Relaxed structures from a DFT study of Al(CH3)2Cl adsorbed on Al/Co-terminated CoAl(110) precovered with 6.6 CH3 per nm²

They can include metastable forms and reference structures, such as a clean host or a free molecule. Learned potentials proposed many of the starting structures, and made any amorphous part.

A slab (Al33C8ClCo32H24), relaxed in rev-vdW-DF2 with the first 32 atoms held:
98
Lattice="9.8332 0 0 -3.2777 9.2708 0 0 0 25" pbc="T T F"
Al 0 0 6
Co 2.458 0 6
Al 4.917 0 6
Co 7.375 0 6
Co -0.819 2.318 6
Al 1.639 2.318 6
Co 4.097 2.318 6
Al 6.555 2.318 6
Al -1.639 4.635 6
Co 0.819 4.635 6
Al 3.278 4.635 6
Co 5.736 4.635 6
Co -2.458 6.953 6
Al 0 6.953 6
Co 2.458 6.953 6
Al 4.917 6.953 6
Co 0.819 1.159 8.007
Al 3.278 1.159 8.007
Co 5.736 1.159 8.007
Al 8.194 1.159 8.007
Al 0 3.477 8.007
Co 2.458 3.477 8.007
Al 4.917 3.477 8.007
Co 7.375 3.477 8.007
Co -0.819 5.794 8.007
Al 1.639 5.794 8.007
Co 4.097 5.794 8.007
Al 6.555 5.794 8.007
Al -1.639 8.112 8.007
Co 0.819 8.112 8.007
Al 3.278 8.112 8.007
Co 5.736 8.112 8.007
Co 7.383 0.005 10.047
Al 9.821 0.005 10.024
Al 1.622 2.324 10.01
Co 4.085 2.32 10.021
Co 9.008 2.309 10.032
Al -1.637 4.644 10.023
Co 0.805 4.645 9.989
Al 3.284 4.631 10.022
Co 5.725 4.644 10.001
Co -2.445 6.942 9.99
Al 4.926 6.948 10.025
Al 0.017 6.971 9.989
Co 2.466 6.959 9.977
Co -0.806 9.262 9.986
Al 1.633 9.256 10.006
Al 6.547 2.308 10.054
Co 5.603 1.087 12.005
Co 0.82 1.178 11.953
Al 3.185 1.166 12.031
Co 2.413 3.479 11.97
Co 7.356 3.507 11.976
Al 1.696 5.765 11.975
Co 4.074 5.8 12.021
Co -0.752 5.913 11.96
Al 3.288 8.071 12.027
Co 5.72 8.107 11.968
Al -1.713 8.16 11.99
Al -0.032 3.515 12.09
Al 4.928 3.485 12.107
Al 6.56 5.801 12.095
Co 0.809 8.066 12.124
Al 8.179 1.204 12.309
C 1.943 9.048 13.646
H 5.603 0.873 13.731
H -0.677 5.962 13.679
C 0.024 6.902 13.662
C 1.748 0.838 13.816
C 1.519 3.835 13.814
C 6.46 7.436 13.8
C 3.683 6.08 14.008
H 2.676 1.324 14.191
H 0.603 3.337 14.2
H 6.217 6.432 14.207
H -2.378 7.632 14.22
H 2.732 8.496 14.201
H 0.926 1.384 14.299
H 2.352 3.318 14.312
H 1.479 4.832 14.264
H 0.864 6.565 14.294
H -0.518 7.584 14.339
H 5.779 8.136 14.31
H -1.512 9.123 14.293
Al 7.107 3.353 14.433
H 2.657 6.236 14.372
H 4.26 6.904 14.443
H 1.1 9.072 14.353
H 4.024 5.148 14.479
H 4.431 2.834 14.705
Cl 8.162 1.236 14.81
C 5.324 3.031 15.323
H -0.613 4.579 15.537
C 8.136 4.497 15.7
H 7.729 5.52 15.758
H 5.448 2.154 15.983
H 5.088 3.89 15.974
H 7.994 4.045 16.698

A slab (Al33C8ClCo32H24), relaxed in rev-vdW-DF2 with the first 32 atoms held:
98
Lattice="9.8332 0 0 -3.2777 9.2708 0 0 0 25" pbc="T T F"
Al 0 0 6
Co 2.458 0 6
Al 4.917 0 6
Co 7.375 0 6
Co -0.819 2.318 6
Al 1.639 2.318 6
Co 4.097 2.318 6
Al 6.555 2.318 6
Al -1.639 4.635 6
Co 0.819 4.635 6
Al 3.278 4.635 6
Co 5.736 4.635 6
Co -2.458 6.953 6
Al 0 6.953 6
Co 2.458 6.953 6
Al 4.917 6.953 6
Co 0.819 1.159 8.007
Al 3.278 1.159 8.007
Co 5.736 1.159 8.007
Al 8.194 1.159 8.007
Al 0 3.477 8.007
Co 2.458 3.477 8.007
Al 4.917 3.477 8.007
Co 7.375 3.477 8.007
Co -0.819 5.794 8.007
Al 1.639 5.794 8.007
Co 4.097 5.794 8.007
Al 6.555 5.794 8.007
Al -1.639 8.112 8.007
Co 0.819 8.112 8.007
Al 3.278 8.112 8.007
Co 5.736 8.112 8.007
Co 2.45 0.01 9.986
Al 9.82 0.018 10.039
Al 1.628 2.337 10.017
Co 4.095 2.323 10.018
Al 6.564 2.299 10.03
Co 9.013 2.309 10.01
Al -1.632 4.641 10.002
Co 0.823 4.638 9.997
Al 3.288 4.647 10.01
Co 5.722 4.64 10.003
Co 7.374 6.945 9.989
Al -0.004 6.976 9.983
Co 2.454 6.957 10.006
Al 1.624 9.26 9.998
Al 4.911 6.939 10.055
Co 4.107 9.262 10.052
Co -0.823 5.898 11.936
Co 5.68 1.064 11.964
Co 0.822 1.247 12.019
Al 3.195 1.164 12.007
Al 5.007 3.468 12.032
Co 7.399 3.515 11.954
Co 2.444 3.579 11.968
Al 1.6 5.83 11.979
Al 3.286 8.062 12.04
Co 5.765 8.111 11.993
Al -1.725 8.173 12.009
Al -0.039 3.503 12.085
Co 4.036 5.775 12.142
Al 6.566 5.781 12.062
Co 0.741 8.122 12.062
Al 8.159 1.2 12.283
C 4.518 0.456 13.607
C 3.687 3.998 13.611
C 0.285 6.644 13.585
H 5.508 1.039 13.72
H 2.643 3.525 13.717
H -0.665 5.976 13.668
C 6.67 7.632 13.808
C 3.637 6.966 13.918
C 1.294 1.177 14.015
H 4.376 3.252 14.068
H 1.024 6.025 14.138
H 3.795 1.091 14.162
H 6.563 6.604 14.212
H -2.146 7.913 14.152
H 3.575 8.055 14.153
H 0.035 7.449 14.293
H 1.411 8.873 14.275
H 1.944 0.367 14.385
H 1.69 2.105 14.447
Al 7.708 3.468 14.424
H 3.674 4.794 14.356
H 2.773 6.53 14.437
H 4.547 6.666 14.444
H 6.003 8.287 14.389
H 0.313 1.017 14.48
Cl 7.767 1.119 14.838
H 0.554 3.93 14.784
C -0.4 3.957 15.335
H 5.795 4.969 15.538
C 6.277 3.994 15.717
H 5.478 3.245 15.83
H -0.497 4.964 15.778
H -0.3 3.244 16.172
H 6.782 4.064 16.697

A slab (Al33C8ClCo32H24), relaxed in rev-vdW-DF2 with the first 32 atoms held:
98
Lattice="9.8332 0 0 -3.2777 9.2708 0 0 0 25" pbc="T T F"
Al 0 0 6
Co 2.458 0 6
Al 4.917 0 6
Co 7.375 0 6
Co -0.819 2.318 6
Al 1.639 2.318 6
Co 4.097 2.318 6
Al 6.555 2.318 6
Al -1.639 4.635 6
Co 0.819 4.635 6
Al 3.278 4.635 6
Co 5.736 4.635 6
Co -2.458 6.953 6
Al 0 6.953 6
Co 2.458 6.953 6
Al 4.917 6.953 6
Co 0.819 1.159 8.007
Al 3.278 1.159 8.007
Co 5.736 1.159 8.007
Al 8.194 1.159 8.007
Al 0 3.477 8.007
Co 2.458 3.477 8.007
Al 4.917 3.477 8.007
Co 7.375 3.477 8.007
Co -0.819 5.794 8.007
Al 1.639 5.794 8.007
Co 4.097 5.794 8.007
Al 6.555 5.794 8.007
Al -1.639 8.112 8.007
Co 0.819 8.112 8.007
Al 3.278 8.112 8.007
Co 5.736 8.112 8.007
Al 0.005 0 10.028
Co -0.806 2.315 9.997
Al 1.659 2.343 9.979
Co 4.101 2.324 9.977
Al 6.573 2.315 10.02
Co 0.822 4.647 9.955
Al 3.27 4.614 9.998
Co 5.745 4.63 10.027
Al 8.183 4.632 10.006
Co 2.449 6.945 10.04
Al -0.001 6.967 10.044
Co 7.366 6.963 10.007
Co -0.811 9.258 10.019
Al 1.643 9.25 10.048
Co 4.078 9.264 10.009
Al 4.922 6.943 10.059
Al 3.347 1.149 11.944
Co 0.917 1.272 11.934
Co -0.844 5.734 11.947
Al 8.237 1.116 12.032
Co 5.77 1.185 11.976
Al 4.989 3.397 12.038
Al 0.023 3.529 11.974
Co 7.438 3.454 12.023
Co 4.078 5.618 11.99
Al 1.562 5.753 12.008
Al 3.296 8.067 12.046
Co 5.777 8.158 12.036
Co 2.476 3.459 12.12
Al 6.57 5.818 12.122
Al -1.617 8.093 12.076
Co 0.836 8.092 12.228
C 3.066 4.785 13.642
H 0.919 1.373 13.664
C 1.523 2.369 13.656
H 3.886 5.629 13.691
C 5.171 1.927 13.838
C 2.169 7.959 13.92
C -0.477 8.39 13.932
C 5.519 8.678 14.017
H 3.267 7.843 14.078
H -1.584 8.404 14.081
H 0.863 3.028 14.246
H 5.263 2.97 14.214
H 2.223 5.246 14.191
H 8.104 0.208 14.341
H 6.002 1.418 14.343
H 4.231 1.555 14.28
H 2.354 2.135 14.343
Cl 8.031 2.961 14.303
Al -1.285 5.264 14.33
H 3.109 0.062 14.411
H 3.471 4.059 14.365
H 1.768 7.08 14.437
H 5.166 7.762 14.513
H 1.912 8.849 14.499
H 6.479 8.939 14.489
H -0.144 7.57 14.573
H 5.907 5.723 14.783
C 6.877 5.817 15.298
H 0.998 4.606 15.637
H 6.943 6.845 15.687
C 0.109 5.238 15.777
H 0.461 6.229 16.107
H 6.84 5.139 16.169
H -0.442 4.809 16.634

A slab (Al33C8ClCo32H24), relaxed in rev-vdW-DF2 with the first 32 atoms held:
98
Lattice="9.8332 0 0 -3.2777 9.2708 0 0 0 25" pbc="T T F"
Al 0 0 6
Co 2.458 0 6
Al 4.917 0 6
Co 7.375 0 6
Co -0.819 2.318 6
Al 1.639 2.318 6
Co 4.097 2.318 6
Al 6.555 2.318 6
Al -1.639 4.635 6
Co 0.819 4.635 6
Al 3.278 4.635 6
Co 5.736 4.635 6
Co -2.458 6.953 6
Al 0 6.953 6
Co 2.458 6.953 6
Al 4.917 6.953 6
Co 0.819 1.159 8.007
Al 3.278 1.159 8.007
Co 5.736 1.159 8.007
Al 8.194 1.159 8.007
Al 0 3.477 8.007
Co 2.458 3.477 8.007
Al 4.917 3.477 8.007
Co 7.375 3.477 8.007
Co -0.819 5.794 8.007
Al 1.639 5.794 8.007
Co 4.097 5.794 8.007
Al 6.555 5.794 8.007
Al -1.639 8.112 8.007
Co 0.819 8.112 8.007
Al 3.278 8.112 8.007
Co 5.736 8.112 8.007
Co 2.476 0.002 10.002
Al 4.934 0.005 10.049
Co 7.394 0.007 10.001
Co -0.81 2.312 9.998
Al 1.639 2.315 9.986
Co 4.1 2.311 9.992
Al 6.555 2.313 9.979
Co 0.801 4.634 9.992
Al 3.252 4.638 10.028
Co 5.718 4.635 9.982
Al 8.169 4.634 10.023
Co 2.449 6.961 10.011
Co 7.364 6.965 10.007
Al 0.018 0.01 10.056
Al -0.012 6.954 10.068
Al 4.905 6.96 10.054
Co 7.234 3.432 11.932
Al 3.338 1.149 12.038
Co 0.871 1.29 11.999
Co 5.779 1.287 11.986
Co 2.322 3.443 11.954
Al 4.803 3.549 12.025
Co -0.949 5.76 12.032
Al 1.58 5.784 12.045
Co 4.013 5.79 12.021
Al 6.473 5.784 12.029
Al 8.258 1.157 12.058
Al -0.113 3.555 12.055
Al -1.632 8.14 12.059
Co 0.842 8.127 12.085
Co 5.747 8.132 12.077
Al 3.287 8.152 12.051
C 6.992 2.042 13.609
C 2.106 2.055 13.651
H 7.01 3.112 13.939
H 2.169 3.162 13.881
C -0.593 4.994 13.919
C 4.668 5.099 13.87
H 6 1.639 13.955
H 1.105 1.665 13.979
C 0.561 8.316 14.095
C 5.388 8.345 14.074
H 2.903 1.517 14.203
H 7.747 1.528 14.236
H -0.341 3.948 14.221
H 4.579 4.054 14.24
H 5.639 5.444 14.276
H -1.549 5.181 14.434
H 0.184 5.596 14.412
H 3.879 5.642 14.415
H 4.348 8.3 14.448
H 1.041 7.428 14.537
H 5.909 7.482 14.518
H -0.477 8.326 14.478
H 1.076 9.193 14.516
H 5.847 9.244 14.51
H 4.655 2.271 16.069
H -0.43 2.133 16.163
Al 2.106 2.564 16.407
Cl 2.028 4.716 16.366
H 0.428 0.597 16.475
H 3.944 0.753 16.679
C 0.397 1.669 16.726
C 3.895 1.849 16.747
H 0.132 1.745 17.794
H 4.202 2.133 17.768

A slab (Al33C8ClCo32H24), relaxed in rev-vdW-DF2 with the first 32 atoms held:
98
Lattice="9.8332 0 0 -3.2777 9.2708 0 0 0 25" pbc="T T F"
Al 0 0 6
Co 2.458 0 6
Al 4.917 0 6
Co 7.375 0 6
Co -0.819 2.318 6
Al 1.639 2.318 6
Co 4.097 2.318 6
Al 6.555 2.318 6
Al -1.639 4.635 6
Co 0.819 4.635 6
Al 3.278 4.635 6
Co 5.736 4.635 6
Co -2.458 6.953 6
Al 0 6.953 6
Co 2.458 6.953 6
Al 4.917 6.953 6
Co 0.819 1.159 8.007
Al 3.278 1.159 8.007
Co 5.736 1.159 8.007
Al 8.194 1.159 8.007
Al 0 3.477 8.007
Co 2.458 3.477 8.007
Al 4.917 3.477 8.007
Co 7.375 3.477 8.007
Co -0.819 5.794 8.007
Al 1.639 5.794 8.007
Co 4.097 5.794 8.007
Al 6.555 5.794 8.007
Al -1.639 8.112 8.007
Co 0.819 8.112 8.007
Al 3.278 8.112 8.007
Co 5.736 8.112 8.007
Co 2.449 0.005 9.976
Co 7.382 0.003 10.043
Al 9.817 0.019 10.034
Al 1.624 2.334 10.031
Co 4.106 2.309 10
Co 9.005 2.313 10.022
Al -1.631 4.641 10.034
Co 0.822 4.63 10.006
Al 3.29 4.63 10.014
Co 5.724 4.639 10.011
Co -2.442 6.944 9.992
Al 0.007 6.973 9.995
Co 2.448 6.965 9.979
Al 4.927 6.954 10.009
Al 1.625 9.256 9.996
Al 6.554 2.304 10.055
Co 5.636 1.039 11.99
Co 0.809 1.199 12.024
Al 3.189 1.185 11.984
Co 2.493 3.529 11.988
Co 7.363 3.509 11.992
Al 1.686 5.794 11.971
Co 4.1 5.839 11.967
Co -0.735 5.906 11.987
Al 3.299 8.057 12.023
Co 5.741 8.099 11.962
Al -1.714 8.17 11.991
Al -0.037 3.487 12.109
Al 4.924 3.459 12.108
Al 6.583 5.799 12.08
Co 0.769 8.127 12.139
Al 8.156 1.189 12.334
C 4.728 0.099 13.67
H 5.457 1.015 13.701
H -0.692 6.051 13.708
C 0.032 6.969 13.69
C 3.411 3.33 13.841
C 6.511 7.479 13.792
C 3.562 6.495 13.859
C 1.163 1.102 14.026
H 4.375 3.756 14.19
H 6.482 6.438 14.186
H -2.391 7.884 14.221
H 3.883 0.48 14.274
H 3.356 2.349 14.33
H 2.663 3.973 14.328
H 4.418 5.975 14.312
H 2.657 6.066 14.32
H 0.863 6.608 14.32
H 3.629 7.528 14.258
H 5.701 8.015 14.311
H 2.053 0.554 14.388
H -0.509 7.672 14.35
H 1.963 8.679 14.357
H 0.299 0.61 14.477
H 1.228 2.106 14.455
Al 7.696 3.441 14.465
H 0.514 4.087 14.741
Cl 7.781 1.095 14.847
C -0.416 4.022 15.329
H 5.796 4.902 15.679
C 6.272 3.914 15.785
H -0.58 5.019 15.777
H 5.472 3.163 15.865
H -0.228 3.32 16.16
H 6.795 3.926 16.758

A slab (Al33C8ClCo32H24), relaxed in rev-vdW-DF2 with the first 32 atoms held:
98
Lattice="9.8332 0 0 -3.2777 9.2708 0 0 0 25" pbc="T T F"
Al 0 0 6
Co 2.458 0 6
Al 4.917 0 6
Co 7.375 0 6
Co -0.819 2.318 6
Al 1.639 2.318 6
Co 4.097 2.318 6
Al 6.555 2.318 6
Al -1.639 4.635 6
Co 0.819 4.635 6
Al 3.278 4.635 6
Co 5.736 4.635 6
Co -2.458 6.953 6
Al 0 6.953 6
Co 2.458 6.953 6
Al 4.917 6.953 6
Co 0.819 1.159 8.007
Al 3.278 1.159 8.007
Co 5.736 1.159 8.007
Al 8.194 1.159 8.007
Al 0 3.477 8.007
Co 2.458 3.477 8.007
Al 4.917 3.477 8.007
Co 7.375 3.477 8.007
Co -0.819 5.794 8.007
Al 1.639 5.794 8.007
Co 4.097 5.794 8.007
Al 6.555 5.794 8.007
Al -1.639 8.112 8.007
Co 0.819 8.112 8.007
Al 3.278 8.112 8.007
Co 5.736 8.112 8.007
Al 0.019 0.006 10.044
Co 2.482 0.006 9.995
Al 4.939 0.009 10.046
Co 7.399 0 9.995
Al 1.636 2.32 9.989
Co 4.099 2.315 9.998
Al 6.557 2.315 9.989
Co 9.014 2.304 9.993
Co 0.788 4.646 9.992
Al 3.25 4.636 10.033
Co 5.72 4.631 9.989
Al 8.169 4.636 10.039
Co 2.451 6.96 10.008
Co 7.367 6.96 9.996
Al -0.007 6.962 10.07
Al 4.906 6.953 10.059
Co 0.869 1.262 11.985
Co 5.786 1.283 11.981
Co 2.312 3.445 11.966
Co 7.253 3.431 11.967
Al -0.112 3.518 12.02
Al 4.811 3.548 12.047
Al 1.576 5.793 12.042
Co 4.005 5.767 12.037
Al 6.501 5.79 12.018
Al -1.623 8.144 12.026
Al 3.303 8.137 12.045
Al 8.251 1.133 12.067
Al 3.342 1.158 12.053
Co -0.907 5.799 12.097
Co 5.77 8.131 12.07
Co 0.872 8.165 12.087
C 2.107 2.019 13.589
C 6.989 2.006 13.61
H 1.12 1.614 13.944
H 2.098 3.082 13.946
H 7.052 3.093 13.905
C 4.485 5.044 13.926
H 6.009 1.655 14.015
C -0.999 5.744 14.144
C 5.652 8.269 14.101
C 0.729 8.471 14.096
H 2.866 1.514 14.22
H 7.763 1.518 14.236
H 4.558 3.981 14.252
H -1.638 4.883 14.393
H 5.365 5.533 14.375
H 4.573 0.054 14.496
H 3.593 5.418 14.456
H 0.045 5.608 14.469
H 6.298 7.474 14.514
H 1.174 7.566 14.537
H 4.644 8.09 14.512
H -0.297 8.545 14.498
H 6.02 9.217 14.524
H -1.409 6.675 14.564
Cl -0.261 2.917 15.975
H 6.45 4.489 16.451
Al -0.84 4.971 16.457
H 1.587 5.857 16.601
H 6.751 6.183 16.91
C 7.124 5.151 17.019
C 0.648 6.043 17.147
H 0.44 7.124 17.101
H 7.015 4.881 18.082
H 0.839 5.793 18.204

A slab (Al32C6Co32H18), relaxed in rev-vdW-DF2 with the first 32 atoms held:
88
Lattice="9.8332 0 0 -3.2777 9.2708 0 0 0 25" pbc="T T F"
Al 0 0 6
Co 2.458 0 6
Al 4.917 0 6
Co 7.375 0 6
Co -0.819 2.318 6
Al 1.639 2.318 6
Co 4.097 2.318 6
Al 6.555 2.318 6
Al -1.639 4.635 6
Co 0.819 4.635 6
Al 3.278 4.635 6
Co 5.736 4.635 6
Co -2.458 6.953 6
Al 0 6.953 6
Co 2.458 6.953 6
Al 4.917 6.953 6
Co 0.819 1.159 8.007
Al 3.278 1.159 8.007
Co 5.736 1.159 8.007
Al 8.194 1.159 8.007
Al 0 3.477 8.007
Co 2.458 3.477 8.007
Al 4.917 3.477 8.007
Co 7.375 3.477 8.007
Co -0.819 5.794 8.007
Al 1.639 5.794 8.007
Co 4.097 5.794 8.007
Al 6.555 5.794 8.007
Al -1.639 8.112 8.007
Co 0.819 8.112 8.007
Al 3.278 8.112 8.007
Co 5.736 8.112 8.007
Co 2.441 0.01 10.012
Al 9.818 0.011 10.023
Al 1.626 2.331 10.022
Co 4.108 2.298 10.003
Al 6.543 2.31 10.02
Co 8.995 2.333 9.987
Al -1.635 4.65 10.02
Co 0.832 4.639 10.009
Al 3.291 4.627 10.033
Co 5.72 4.646 9.992
Al 4.931 6.946 10.034
Co -2.435 6.952 10.005
Al 0.013 6.972 10.021
Co 2.46 6.953 9.987
Al 1.625 9.252 10.02
Co 4.097 9.257 10.006
Co 7.341 3.498 11.925
Co 5.667 1.058 12.029
Co 0.768 1.209 11.996
Al 3.2 1.205 12.027
Al 8.17 1.184 12.041
Co 2.453 3.475 12
Al 1.703 5.783 12.006
Al 6.57 5.81 12.046
Co -0.75 5.892 12.03
Al 3.313 8.058 12.007
Co 5.744 8.135 12.002
Al -1.71 8.172 12.039
Al -0.03 3.489 12.052
Al 4.904 3.457 12.054
Co 4.1 5.803 12.062
Co 0.805 8.123 12.211
H 5.638 0.954 13.746
H -0.655 5.953 13.745
C 0.166 6.8 13.723
C 1.825 9.174 13.726
C 0.138 1.71 13.906
C 3.118 2.899 13.88
C 6.546 7.767 13.883
C 3.836 6.028 14.072
H 9.01 1.319 14.294
H 3.046 1.859 14.261
H 0.172 2.753 14.282
H 4.072 3.281 14.29
H 0.997 6.346 14.296
H 6.494 6.745 14.303
H -2.325 8.178 14.258
H 2.522 8.537 14.304
H 4.263 0.097 14.415
H 0.935 1.171 14.445
H 2.315 3.448 14.398
H -0.286 7.529 14.417
H 5.776 8.364 14.397
H 4.668 5.44 14.493
H 2.914 5.601 14.495
H 3.946 7.044 14.483
